PET-MAD-S 1.6 (machine-learned potential) gives the (001) surface of Ra2PdO3 (space group Immm) (20.2 Å film) a surface energy per unit area of 0.40 J/m².

SCAN+rVV10 gives a (110)-oriented surface of TiMoSn (space group I4/mmm) (8.9 Å film) (remark: doubtful: it includes the strain energy of another functional's geometry) a surface energy per unit area of 1.83 J/m².

r2SCAN gives a (11-20)-oriented surface of IrRhCoNi (space group R3m) (3.9 Å film) (remark: doubtful) a surface energy per unit area of 2.54 J/m².

EAM (force field) predicts that the (001) surface of Ag2Cu (space group Fmmm) (16.4 Å film) has a surface energy per unit area of 0.94 J/m².

LDA gives a (110)-oriented surface of Ba5Sr4Mg (space group P4/mmm) (6.1 Å film) (remark: doubtful: it includes the strain energy of another functional's geometry) a surface energy per unit area of 0.54 J/m².

r2SCAN gives a (11-20)-oriented surface of Sc2Te3 (space group R-3) (14.1 Å film) a surface energy per unit area of 0.55 J/m².

r2SCAN gives a (10-10)-oriented surface of Sc3ZnN (space group R-3c) (7.1 Å film) a surface energy per unit area of 1.86 J/m².

PET-OMat-S (machine-learned potential) predicts that a (100)-oriented surface of rammelsbergite (NiAs2) (space group Pnnm) (7.1 Å film) has a surface energy per unit area of 1.17 J/m².